Compound, Symmetry, Case, Method, Remark, Result
K2Pt, "Fm-3m, cubic", "(110)-oriented surface, 10.6 Å film", vdW-DF3-opt1, doubtful: it includes the strain energy of another functional's geometry, surface energy 0.3 J/m2
Hf2N2TiZr, "Amm2, orthorhombic", "(010)-oriented surface, 15.0 Å film", r²SCAN+SOC, -, work function 3.7 eV
CoCuNiO4, "Imma, orthorhombic", "point defect v_Co (q = 0), 28-atom cell", DFT (r2SCAN), doubtful, net spin moment of the cell 3 μB
CoMn, "Pmma, orthorhombic", -, PBEsol+DMFT, -, largest lasting moment of a d shell in the paramagnet 0.427 μB; largest instantaneous moment of a d shell 2.089 μB; mass enhancement of the quasiparticles 1.544
KMnCl3, P4/mbm, "(100) surface, 10.3 Å film", TPSS, not the ground state, net moment 1.0 μB/atom
Br6Hg2KNa, "R-3, rhombohedral", "(11-20)-oriented surface, 3.6 Å film", hybrid DFT (HSE06), -, electron affinity 3.1 eV
vacancy-ordered double perovskite Cl6Rb2Ti, "Fm-3m, cubic", -, DFT-PBEsol, -, longitudinal speed of sound in a polycrystal 2.867 km/s; transverse speed of sound in a polycrystal 1.594 km/s; elastic Debye temperature 176.9 K
Mn6MoTi5, "Immm, orthorhombic", "(001)-oriented surface, 18.7 Å film", DFT (r2SCAN), doubtful, net moment 0.4 μB/atom
GaN5Sc4, "Immm, orthorhombic", -, MACE-MPA-0+D3(BJ) (machine-learned potential), -, energy of formation -1.7 eV/atom
CuSc3, "Pnma, orthorhombic", "(100)-oriented surface, 9.2 Å film", HISS, -, work function 2.7 eV
GaIn6N7, "R-3, rhombohedral", "point defect O_N (next to 6 In), 7.14% O", DFT (r2SCAN), -, lattice constant a 8.653 Å; lattice constant c 8.007 Å; mean distance from the doped site to its 6 nearest neighbours 2.370 Å; change in volume per atom 1.541 %
Ca3GaIn, -, "(001) thin film, about 8 Å thick ({110} on the underlying tetragonal axes), with Y for the outermost Ca", DFT-PBEsol, -, work function 3.5 eV
Bi2AsS2, C2/m, "(010) surface, 4.0 Å film", DFT (r2SCAN), -, computed band gap 1.3 eV
GaMgSc, "P63/mmc, hexagonal", "(10-10)-oriented surface, 12.3 Å film", DFT-PBEsol, -, work function 3.9 eV
Bi3InS6, Cm, "Se substituting for S (site 3 of 6), 1 in 18", PET-MAD-S 1.6+D3(BJ) (machine-learned potential), -, substitution energy 0.1 eV
Pd2PtYb, "P4/mmm, tetragonal", -, hybrid DFT (HSE06), -, density of states within about 0.4 eV of the Fermi level 2.464 states/eV per atom; energy of mixing from YbPt3 and YbPd3 in the Pm-3m structure 1.324 meV/atom
NbVO5, P4/nmm, "(100) surface, 16.9 Å film", DFT (r2SCAN), -, surface energy 0.8 J/m2
BaCuO7Si2Sr, "P21, monoclinic", -, r²SCAN+D4, -, volume 14 Å³/atom
Al3CuNi2Y3, -, "(10-10) thin film, about 12 Å thick (on the ordered crystal's own axes)", DFT (r2SCAN), -, density of states within about 0.2 eV of the Fermi level 0.752 states/eV per atom
CuFePdPt, "I-4m2, tetragonal", "point defect Cu_Fe (q = 0), 32-atom cell", DFT (r2SCAN), -, density of states within about 0.4 eV of the Fermi level 0.427 states/eV per atom; spin polarisation near the Fermi level -40.07 %; net spin moment of the cell 28.68 μB; largest spin moment on one atom 3.499 μB
FeF2, C2/m, "(110) surface, 9.2 Å film", PBEsol+DMFT, not the ground state, largest lasting moment of a d shell in the paramagnet 3.918 μB; largest instantaneous moment of a d shell 3.930 μB
GaNi2Sc4Zn, "R-3m, rhombohedral", "(10-10)-oriented surface, 3.9 Å film", hybrid DFT (HSE06), -, work function 3.3 eV
HfO8TiW2, "Imm2, orthorhombic", "point defect Hf_W (q = 0) (site 1 of 2), 36-atom cell", hybrid DFT (HSE06), -, density of states within about 0.4 eV of the Fermi level 0.166 states/eV per atom
AlGa2LaMg, "I-4m2, tetragonal", -, optB86b-vdW, -, density of states within about 0.4 eV of the Fermi level 0.445 states/eV per atom
CdHg2STe2, Imm2, "(100) surface, 4.5 Å film", DFT (r2SCAN), -, mean distance to the nearest neighbour 2.622 Å; distance between the film's outermost nuclei 3.894 Å; shortest distance between two atoms 2.454 Å
Mn3Rb2S4, "C2/m, monoclinic", -, DFT-PBEsol, not the ground state, lattice constant a 12.65 Å; lattice constant b 13.47 Å; lattice constant c 5.936 Å
BaSn2Te3, "C2/c, monoclinic", "(010)-oriented surface, 9.9 Å film", DFT (LDA), -, electron affinity 3.5 eV
SiTe, "P-3m1, trigonal", -, MS-PBEl, -, density of states within about 0.4 eV of the Fermi level 0.218 states/eV per atom
BeCdO2, "I-42d, tetragonal", "(110)-oriented surface, 4.9 Å film", HSE03, -, electron affinity 3.3 eV
K2Se4SnZr, "P2/m, monoclinic", "point defect Hf_Zr, 1 in 4", hybrid DFT (HSE06), -, computed widest gap near the Fermi level 0.403 eV; computed gap between filled and empty levels 0.403 eV
MgSiPAs, -, "(010) film, about 8 Å thick ({110} on the underlying tetragonal axes)", mBEEF, -, electron affinity 4.4 eV
Ba3Sr, "C2/m, monoclinic", -, SCAN+rVV10, -, density of states within about 0.2 eV of the Fermi level 1.689 states/eV per atom